| Compound | Symmetry | Method | Result |
|---|---|---|---|
| tetragonal Al2LiPN4 | I-42m | r2SCAN with spin–orbit coupling | spin-splitting energy ΔE (VB) 0.00 meV; spin-orbit-induced spin splitting in the conduction band 0.00 meV |
| CsPTeO5 | P-1 | r2SCAN with spin–orbit coupling | spin-splitting energy ΔE (VB) 0.00 meV; valence-band spin-splitting coefficient α 0.00 eV Å; spin-orbit-induced spin splitting in the conduction band 0.00 meV; k-linear conduction-band spin-splitting coefficient 0.00 eV Å |
| orthorhombic Y2BaTe4 | Pnma | r2SCAN with spin–orbit coupling | spin-splitting energy ΔE (VB) 0.00 meV; valence-band spin-splitting coefficient α 0.00 eV Å; spin-orbit-induced spin splitting in the conduction band 0.00 meV; k-linear conduction-band spin-splitting coefficient 0.00 eV Å |
| orthorhombic copper(I) sulfide | Pnma | r2SCAN with spin–orbit coupling | spin-splitting energy ΔE (VB) 0.00 meV; valence-band spin-splitting coefficient α 0.00 eV Å; spin-orbit-induced spin splitting in the conduction band 0.00 meV; k-linear conduction-band spin-splitting coefficient 0.00 eV Å |
| rhombohedral yttrium hydroxide | R-3 | r2SCAN with spin–orbit coupling | spin-splitting energy ΔE (VB) 0.00 meV; valence-band spin-splitting coefficient α 0.00 eV Å; spin-orbit-induced spin splitting in the conduction band 0.00 meV; k-linear conduction-band spin-splitting coefficient 0.00 eV Å |
| rhombohedral WRb3O3F3 | R3 | r2SCAN with spin–orbit coupling | spin-splitting energy ΔE (VB) 0.00 meV; spin-orbit-induced spin splitting in the conduction band 0.00 meV; k-linear conduction-band spin-splitting coefficient 0.06 eV Å |
| monoclinic C18H8Cl4O2 | C2/c | r2SCAN with spin–orbit coupling | spin-splitting energy ΔE (VB) 0.00 meV; valence-band spin-splitting coefficient α 0.00 eV Å; spin-orbit-induced spin splitting in the conduction band 0.00 meV; k-linear conduction-band spin-splitting coefficient 0.00 eV Å |
| rhombohedral SnIn3K3Br8 | R-3m | r2SCAN with spin–orbit coupling | spin-splitting energy ΔE (VB) 0.00 meV; valence-band spin-splitting coefficient α 0.00 eV Å; spin-orbit-induced spin splitting in the conduction band 0.00 meV; k-linear conduction-band spin-splitting coefficient 0.00 eV Å |
| Na2In2Se3S | C2 | r2SCAN with spin–orbit coupling | spin-splitting energy ΔE (VB) 5 meV; valence-band spin-splitting coefficient α 0.14 eV Å; spin-orbit-induced spin splitting in the conduction band 0.00 meV; k-linear conduction-band spin-splitting coefficient 0.09 eV Å |
| triclinic Li2C2N8·2H2O | P-1 | r2SCAN with spin–orbit coupling | spin-splitting energy ΔE (VB) 0.00 meV; valence-band spin-splitting coefficient α 0.00 eV Å; spin-orbit-induced spin splitting in the conduction band 0.00 meV; k-linear conduction-band spin-splitting coefficient 0.00 eV Å |
| orthorhombic AuRb4Br3 | Cmmm | r2SCAN with spin–orbit coupling | spin-splitting energy ΔE (VB) 0.00 meV; valence-band spin-splitting coefficient α 0.00 eV Å; spin-orbit-induced spin splitting in the conduction band 0.00 meV; k-linear conduction-band spin-splitting coefficient 0.00 eV Å |
| cubic Zn4TlLi3F12 | Im-3 | r2SCAN with spin–orbit coupling | spin-splitting energy ΔE (VB) 0.00 meV; valence-band spin-splitting coefficient α 0.00 eV Å; spin-orbit-induced spin splitting in the conduction band 0.00 meV; k-linear conduction-band spin-splitting coefficient 0.00 eV Å |
| orthorhombic K2GeF4 | Cmcm | r2SCAN with spin–orbit coupling | spin-splitting energy ΔE (VB) 0.00 meV; valence-band spin-splitting coefficient α 0.00 eV Å; spin-orbit-induced spin splitting in the conduction band 0.00 meV; k-linear conduction-band spin-splitting coefficient 0.00 eV Å |
| tetragonal ZrNaCs2OF5 | I4mm | r2SCAN with spin–orbit coupling | spin-splitting energy ΔE (VB) 0.00 meV; spin-orbit-induced spin splitting in the conduction band 0.00 meV |
| rhombohedral Ca2AgTlCl6 | R3 | r2SCAN with spin–orbit coupling | spin-splitting energy ΔE (VB) 28 meV; spin-orbit-induced spin splitting in the conduction band 11 meV; k-linear conduction-band spin-splitting coefficient 0.20 eV Å |
| triclinic C19H14N2O3 | P-1 | r2SCAN with spin–orbit coupling | spin-splitting energy ΔE (VB) 0.00 meV; valence-band spin-splitting coefficient α 0.00 eV Å; spin-orbit-induced spin splitting in the conduction band 0.00 meV; k-linear conduction-band spin-splitting coefficient 0.00 eV Å |